Computed values

amorphous In-Zn oxide (In:Zn = 2:1), In atom (bonded to 6 O; 3.72 Å from the defect) at an O vacancy with one H 3.7 Å away (charge -1; as H on metal; the missing O was bonded to 1 In and 2 Zn; the metals nearest to the vacant site are Zn at 1.7 Å, In at 1.8 Å, Zn at 1.8 Å, Zn at 3.0 Å and In at 3.4 Å)
functional: LAK on r2SCAN geometries
remark: such values missed their lab check, which had only other elements; a learned potential made the glass; it may ionize in a larger cell; metals trap two of the electrons, and in HSE06 such forms are almost never as stable as charge +1
nuclear quadrupole interaction constant C_Q(¹¹⁵In): 185 MHz